DFT results

bixbyite Y2O3, Ru_{i} diffusion, path: the lowest for long-range travel, charge +1 by r²SCAN (remark: a change of spin could lower the barrier; the supercell may bias an open shell's anisotropy; a doubtful electronic state; it may have changed its form; not checked against measurements) -> diffusion barrier with -2% equibiaxial strain applied in the (001) plane (most favourable orientation) 2.213 eV, diffusion barrier with +2% equibiaxial strain applied in the (001) plane (most favourable orientation) 2.077 eV